DFT-r2SCAN run on Ta2GaC MAX phase (P63/mmc) finished: density of states within about 0.4 eV of the Fermi level = 0.337 states/eV per atom
SG4 run on Hf₄NiSi (P4/mcc), Al-for-Ni substitution, 1/4 substitution finished: density of states within about 0.4 eV of the Fermi level = 0.931 states/eV per atom
DFT-PBEsol run on Ba8Sr6Ir (R-3), Rb substituting for Ba (12-fold site), 1 in 16 finished: density of states within about 0.4 eV of the Fermi level = 1.254 states/eV per atom
r2SCAN+SOC run on Ta5Pd (P4/mmm), neutral He interstitial, 24-atom cell finished: density of states within about 0.4 eV of the Fermi level = 0.877 states/eV per atom
TM run on L12 Ni₃In, Sc-for-Ni substitution, 1/24 substitution finished: density of states within about 0.4 eV of the Fermi level = 0.972 states/eV per atom, spin polarisation near the Fermi level = -21.26 %, net spin moment of the cell = 3.461 μB, largest spin moment on one atom = 0.344 μB
DFT-r2SCAN run on Mn₃Ir₂Pt₁₀Ga (Pmm2), well-separated dopants finished: density of states within about 0.4 eV of the Fermi level = 0.701 states/eV per atom, spin polarisation near the Fermi level = 24.52 %, net spin moment of the cell = 12.58 μB, largest spin moment on one atom = 4.058 μB, interaction energy of the pair (negative for attraction) = 0.116 eV
r2SCAN+SOC run on Ta3Mo3C4 (P4mm), neutral Ta vacancy (site 2 of 3), 40-atom cell finished: density of states within about 0.4 eV of the Fermi level = 0.453 states/eV per atom
DFT (LDA) run on Sr₂Ca₃IrPd (P1̄) finished: density of states within about 0.4 eV of the Fermi level = 0.466 states/eV per atom
DFT-HSE06 run on Zr6RuBi2 (P31m), Nb substituting for Zr (14-fold site), 1 in 18 finished: density of states within about 0.4 eV of the Fermi level = 0.632 states/eV per atom
HSE06+D3(BJ) run on Ag₂RhI₆ (R3̄) finished: density of states within about 0.4 eV of the Fermi level = 0.713 states/eV per atom
DFT-r2SCAN run on Au₈Sn (I4/mmm), Bi-for-Sn substitution, 1/8 substitution finished: density of states within about 0.4 eV of the Fermi level = 0.302 states/eV per atom
DFT-PBEsol run on Sc₆RuTe₂ (P31m), P-for-Te substitution, 1/6 substitution finished: density of states within about 0.4 eV of the Fermi level = 0.943 states/eV per atom
DFT-HSE06 run on SrCu (P6₃/mmc) (remark: doubtful) finished: density of states within about 0.4 eV of the Fermi level = 0.453 states/eV per atom
DFT-PBEsol run on PtPdAl (Pnma), neutral Pt-on-Pd antisite, 24-atom cell finished: density of states within about 0.4 eV of the Fermi level = 0.341 states/eV per atom
DFT-HSE06 run on La5Pd2Au (I4/mcm), neutral Pd vacancy, 32-atom cell finished: density of states within about 0.4 eV of the Fermi level = 0.909 states/eV per atom
DFT-PBEsol run on Hf₄PdCu (P4/mmm), neutral Pd antisite on the Cu site, supercell of 54 atoms finished: density of states within about 0.4 eV of the Fermi level = 0.640 states/eV per atom
DFT-HSE06 run on Zr₃Pd₄Sb₄ (P1), neutral missing Zr atom (8-fold site), supercell of 33 atoms finished: density of states within about 0.4 eV of the Fermi level = 0.326 states/eV per atom
HSE12s run on Cu₂GeS₃ (Imm2), Pt-for-Ge substitution, 1/5 substitution finished: density of states within about 0.4 eV of the Fermi level = 0.099 states/eV per atom
revTPSS run on B2 W₀.₅Mo₀.₅ (Pm3̄m) finished: density of states within about 0.4 eV of the Fermi level = 0.540 states/eV per atom
DFT-HSE06 run on Mg₄La₅Ag (P4/mmm) finished: density of states within about 0.4 eV of the Fermi level = 0.844 states/eV per atom
DFT-r2SCAN run on MgRh₂Si (Fm3̄m), neutral missing Rh atom, supercell of 32 atoms finished: density of states within about 0.4 eV of the Fermi level = 0.293 states/eV per atom
r2SCAN+D3(BJ)-ATM+SOC run on ordered Zr₀.₅Ti₁.₅N (Amm2), neutral Ti antisite on the Zr site, supercell of 24 atoms finished: density of states within about 0.4 eV of the Fermi level = 0.491 states/eV per atom
HISS run on TaCo₂Cu (P4/mmm) finished: density of states within about 0.4 eV of the Fermi level = 0.163 states/eV per atom
r2SCAN+SOC run on 1T-TaS2 (P-3m1) (remark: doubtful: the cell's symmetry or starting geometry may have kept it from a lower structure) finished: density of states within about 0.4 eV of the Fermi level = 0.463 states/eV per atom
DFT-r2SCAN run on Zr₃CAs (Cmcm) finished: density of states within about 0.4 eV of the Fermi level = 0.398 states/eV per atom
DFT-r2SCAN run on HfNb₂C₂ (C2/m) finished: density of states within about 0.4 eV of the Fermi level = 0.313 states/eV per atom
DFT-PBEsol run on Ti₂TaW₂N₅ (P3m1), neutral Ta antisite on the W site (site 2 of 2), supercell of 40 atoms finished: density of states within about 0.4 eV of the Fermi level = 0.410 states/eV per atom
DFT-HSE06 run on Ag₃Al₅ (P3m1), Zn-for-Al substitution (site 6 of 10), doped with 3.33% zinc (remark: doubtful: differences from other cells or methods may come from unequal k-meshes, smearings or other settings) finished: density of states within about 0.4 eV of the Fermi level = 0.311 states/eV per atom
r2SCAN+rVV10 run on HfCo₄Ag (F4̄3m), Pb-for-Ag substitution, 1/4 substitution finished: density of states within about 0.4 eV of the Fermi level = 0.831 states/eV per atom, spin polarisation near the Fermi level = -52.12 %, net spin moment of the cell = 23.8 μB, largest spin moment on one atom = 1.762 μB
DFT-r2SCAN run on Ba6Pt2PdAu (R3), Mn substituting for Pt (site 1 of 2), 1 in 6 finished: density of states within about 0.4 eV of the Fermi level = 0.659 states/eV per atom, spin polarisation near the Fermi level = -4.08 %, net spin moment of the cell = 4.088 μB, largest spin moment on one atom = 4.408 μB
rMS-RPBEl run on cubic TiAl₃, Ni-for-Ti substitution, doped with 11.1% nickel finished: density of states within about 0.4 eV of the Fermi level = 0.460 states/eV per atom
DFT-r2SCAN run on Ir₂Co₂PtAl₅ (P1̄), Pb-for-Al substitution (next to 6 Al, 3 Co, 4 Ir and 1 Pt), 1/15 substitution finished: density of states within about 0.4 eV of the Fermi level = 0.324 states/eV per atom